Compound  Space group  System  Method  Remark  Result
tetragonal (P42/nmc) HfO2 with La on 12.5% of the cation sites, Si on 6.25% of the cation sites and compensating vacancies on 3.12% of the O sites  -  stress-free, one quasi-random Hf26La4Si2O62 cell  LDA  not checked against measurements; the tetragonal cell is distorted, and is tetragonal only on average  calculated band gap (counting any defect levels) 4.00 eV
a shorted capacitor of polar (Pca21) Hf0.5Zr0.5O2 (001) between Ti-ended TiN(111) electrodes  -  8 cation planes thick, ordered alloy, rock-salt TiN strained to fit the film, abrupt single-domain model, polarization counted from cubic fluorite, with Sc in place of all the outermost cations and 1/2 O removed for each outermost cation at its top interface, polarized toward the top interface  RPBE on r2SCAN+rVV10 geometries  not checked against measurements; the film became distorted at an interface  out-of-plane electric field in the film (negative if it opposes the polarization) -2.3 MV/cm
monoclinic hafnium oxide  -  defect pair of a vacant O site and a Zr atom occupying a Hf lattice site (VO–ZrHf), charge -1, spin 1/2, on the O site with 4 Hf at a mean 2.20 Å, about C1 symmetry, nucleus: Hf with 6 O at 2.05 to 2.25 Å, 3.36 Å from the atom with the most spin  DD-PBE0 on HSE06 geometries  -  net spin on the atom (in its Voronoi cell) 0.070 electrons
the sublimation 1/2 Al2(CH2SiMe3)4(OSiMe3)2(s) → AlC11H31OSi3(g) (CH2SiMe3 has SMILES C[Si](C)(C)[CH2-])  -  molecular crystal, space group P-1, 2 formula units per primitive cell, hypothetical packing copied from the In analogue  r2SCAN+rVV10//rev-vdW-DF2  the same calculation in rev-vdW-DF2 missed its lab check on differences between like compounds  static sublimation energy (no vibrations) 188.8 kJ/mol; sublimation enthalpy at 298 K (estimated as the static energy minus 2RT) 183.8 kJ/mol
otherwise bare GaP(110) surface  -  reaction PH3(g) + Cl* → PH2* + HCl(g) (exchange with a surface group; the molecule's H atom bonds to the surface group's Cl atom, and the rest of the molecule stays on the surface) at a surface Ga atom, with H bound to one P next to the site, in a cell of 1.25 nm²  r2SCAN+rVV10  -  change in the cell's outward dipole (after the step, with any gaseous product gone, from the surface before the step) 0.15 e Å
2H-phase MoSe2 (P63/mmc) with 1.56% Cl-for-Se substitution (dopant concentration 5.0×10²⁰ cm⁻³)  -  bulk, neutral dopants in a periodic supercell, pristine r2SCAN+rVV10 lattice constants, 3m site symmetry, SOC neglected  r2SCAN on r2SCAN+rVV10 geometries  not checked against measurements; another form is close in energy, and other methods may prefer it; the mass is rough, as the band is strongly mixed  band velocity relative to the undoped band's (corrected for the array's band folding, at the Fermi surface) 0.90
amorphous ternary oxide containing indium and zinc in a mole ratio of 1 to 5  -  Zn atom (bonded to 5 O; to 4 O without the defect; 2.96 Å from the defect) at an O vacancy with one H 4.0 Å away (charge -1; as H on metal; the missing O was bonded to 4 Zn; the metals nearest to the vacant site are In at 1.9 Å, Zn at 2.0 Å, Zn at 2.0 Å, Zn at 2.0 Å and In at 3.2 Å)  LAK on r2SCAN geometries  such values missed their lab check; a learned potential made the glass; it may ionize in a larger cell; metals trap two of the electrons, and in HSE06 such forms are almost never as stable as charge +1  quadrupole coupling C_Q of ⁶⁷Zn -16.1 MHz
amorphous GeSe  -  one N2 molecule, at one cell's bottleneck, in a ring of 8 Ge and 5 Se atoms, centred 2.01 Å from the nearest atom of the undisturbed glass, closest contact N to Se 2.78 Å  r2SCAN on r2SCAN+rVV10 geometries  not checked against measurements; a learned potential made the glass; the barrier is only a lower bound for its path; a lower path may be missing; the top is approximate, as no saddle converged  barrier to permeation (highest point of the easiest path through the glass, relative to the free gas) 1.73 eV; barrier to diffusion (highest point of the easiest path through the glass, relative to the lowest site) 1.69 eV
fluorinated bixbyite Y2O3(111), F areal density 3.1 × 10¹⁴ cm⁻²  -  ligand transfer F* + Al(CH3)3 → CH3* + AlF(CH3)2, which hands CH3 to a top Y atom (originally bonded to 3 O and 3 F), 1.94 nm² surface cell  r2SCAN+rVV10  the saddle may be that of another motion  C-Y distance at the transition state (a bond that the reaction forms) 2.59 Å; Al-F distance at the transition state (a bond that the reaction forms) 1.74 Å; Al-C distance at the transition state (a bond that the reaction breaks) 2.40 Å; F-Y distance at the transition state (a bond that the reaction breaks) 4.61 Å; lower bound on the transition state's imaginary frequency 34 cm-1
Zr2Al2O7 glass  -  one triplet O2 molecule, most stable site in a single supercell, center 1.71 Å from the nearest unperturbed host atom, shortest guest–host distance d(O–O) = 2.21 Å, static  r2SCAN+rVV10  a learned potential made the glass; the search can miss sites where the gas takes an electron or reacts; the gas is partly an ion, which semilocal DFT favours; some of the gas's spin passes to the glass  Bader charge of the molecule -0.58 e; share of the free molecule's spin that stays on it 0.67; bond length in the molecule 1.312 Å; largest displacement of an atom of the glass 0.67 Å; strain energy of the glass 0.92 eV
reaction Ni(CH2CHCH2)(Cp)* → Ni(Cp)* + CH2CHCH2* on Ni/Si-terminated NiSi(010) (axes b < a < c)  -  -  rev-vdW-DF2  this method missed its lab check  activation barrier from the adsorbed reactant 0.01 eV; energy of the transition state relative to the gas-phase reactant -2.66 eV
alpha-alumina  R-3c  defect pair of a Hf atom occupying an Al lattice site and a F atom occupying an O lattice site (HfAl–FO), charge -1, spin 1/2, about C1 symmetry, nucleus: Hf with 5 O at 2.05 to 2.37 Å and 1 F at 2.11 Å, part of the defect and with the most spin  PBEsol on HSE06 geometries  -  net spin on the atom (in its Voronoi cell) 0.471 electrons
a-SiBCN containing 8 at.% H (Si28B24N54C8H10 cell)  -  reaction B-C + CH3OH → B-OCH3 + H-C of one molecule with one B-C bond, at one 1.6 Å bond taken as typical, where the attacked boron bonds to 2 N and 1 C and the departing carbon to 2 B and 2 Si, making angles of 92°, 118° and 121° with the bond  transition-state theory on r2SCAN+rVV10  not checked against measurements; the glass is a bond-switching model; other bonds change too; this glass's gap and easiest reactions may be those of defects; may be several orders of magnitude too high; includes the molecule's move from another atom, where it may react more easily; no tunnelling or back reaction  log10 of the rate constant in s⁻¹ (once the molecule is beside the bond, 25 °C) -44.4
tin dioxide  P42/mnm  (101) facet, structure type: rutile, slab thickness: 15.9 Å, surface cell: 1×1 (relaxed), atomic plane spacing at cut: 1.03 Å, termination: O (both sides), atom: outermost O  r2SCAN  -  outward displacement from the bulk site 0.02 Å; lateral displacement from the bulk site 0.05 Å; Bader charge -1.20 e; shortest O-Sn distance 1.973 Å
an extra Co atom in densified amorphous SiO2  -  Fermi level at mid-gap  HSE06 on r2SCAN geometries  not checked against measurements; the glass is a bond-switching model  most stable charge state 1 e
the reaction Rh(MeCp)(chd)* → Rh(chd)* + (MeCp)* on Rh(100)  -  chd: 1,3-cyclohexadiene  optB88-vdW//rev-vdW-DF2  this method puts whole depositions too far uphill; an adsorbed state has a lower form, perhaps behind a barrier  reaction energy (each species adsorbed separately) -2.90 eV